Simulation summary

HSE06 gives the sulfur–hydrogen complex (S_As–Hᵢ) in gallium arsenide (GaAs) (net spin moment: 0 μB for charge +2, 1 μB for charge +1, metastable defect configuration for charge +1) (remark: one charge is never the lowest (negative U); the pair isn't bound at some charges; such barriers missed their lab check, and real ones can be far lower) a Marcus barrier for electron capture in charge state +2 of 0.00 eV, a classical h⁺ capture barrier (CCD curve crossing, q_initial = +1) of 0.22 eV and an Eb (Marcus), hole capture, q = +1 of 0.22 eV.
HISS gives antisite gallium on the phosphorus sublattice in gallium phosphide (GaP) (overall spin moment 3 μB when the defect charge is +1, 2 μB when it is 0) (remark: the spin is unsure; such barriers missed their lab check, and real ones can be far lower) a Marcus barrier for electron capture in charge state +1 of 1.91 eV, a classical h⁺ capture barrier (CCD curve crossing, q_initial = 0) of 0.10 eV and an Eb (Marcus), hole capture, q = 0 of 0.06 eV.